Formula; Case; Method; Remark; log10 k_fwd (s⁻¹ per site, unit coverages) at 200 °C; log10 k_fwd (s⁻¹ per site, unit coverages) at 300 °C; log10 k_fwd (s⁻¹ per site, unit coverages) at 400 °C
reaction Rh(EtCp)(cod)* + O* → Rh(EtCp)* + cyclo[CH(O)CH2CH2CHCHCH2CH2CH]* on Rh(211) precovered with 7.9 O per nm²; 1.78 nm² cell, cod: 1,5-cyclooctadiene; harmonic transition-state theory on rev-vdW-DF2; "this method missed its lab check on clean surfaces' barriers; the layer rearranges into a higher form than its reference, and a lower one may exist; the barrier may be too high, as the path starts above the reactants' lowest state; only an estimate, as no saddle converged; may be too fast, as any rise to the separated fragments isn't counted"; -9.6; -5.4; -2.5